DFT results

DFT-PBE gives Mg3B5C [Amm2] (-1.2% biaxial strain in the (010) plane) a calculated bandgap energy of 0.00 eV.
HSE06@PBE gives ideal beta-cristobalite germanium dioxide a calculated bandgap energy of 4.37 eV. Experimentally, GeO2 (amorphous) has an optical gap of 5.6 eV (absorption edge, fused glass).